DFT results

Within r²SCAN+rVV10, InAsO4 (Cmcm, No. 63) is found to have a bulk modulus B_0 of 85 GPa.